{"compound": "Ti3NbN4", "space_group": "Pm-3m", "method": "PBEsol", "lowest optical phonon at the zone centre (negative if imaginary) [cm⁻¹]": 197.7, "electron-phonon coupling constant λ": 0.998, "electrons' mean free path at 300 K [nm]": 2.854}